First-principles data

Crystal & Space group & System & Functional & Remark & Result \\
\hline
Ge$_{3}$Si$_{3}$N$_{8}$ & P-6 & +2% biaxial (0001) strain at constant perpendicular cell length & GGA-PBEsol & doubtful & hole effective mass (harmonic mean over directions) 2.543 m_0; strain energy E$_{s}$ 13.74 meV atom⁻¹ \\
SrTiO3 & Pm-3m & on the lattice of SrHfO3 & r²SCAN & doubtful & hole effective mass (harmonic mean over directions) 1.301 m_0 \\
Co2HfWO8 & Amm2 & - & GGA-PBE & not the ground state; doubtful: the gap is so narrow that the bands may be inverted & hole effective mass (harmonic mean over directions) 4.302 m_0 \\
LaYScAlO$_{6}$ & R3 & - & SCAN & doubtful & hole effective mass (harmonic mean over directions) 1.067 m_0 \\
CaCl2-type CaBr$_{2}$ & Pnnm & under uniaxial strain of +0.5% in the [010] direction & GGA-PBE & - & hole effective mass (harmonic mean over directions) 0.912 m_0; strain energy E$_{s}$ 0.038 meV atom⁻¹; σ$_{uniaxial}$ (tensile > 0) 0.069 GPa \\
Zn$_{3}$WN$_{4}$ & P2$_{1}$ & - & GLLB-SC & - & hole effective mass (harmonic mean over directions) 0.967 m_0 \\
PbHfO3 & Pm-3m & on the lattice of PbTiO3 & DFT-LDA & - & hole effective mass (harmonic mean over directions) 0.404 m_0 \\
CaFCl & P4/nmm & biaxially strained by +0.75% in the (001) plane & r2SCAN+D3(BJ) & doubtful & hole effective mass (harmonic mean over directions) 1.828 m_0 \\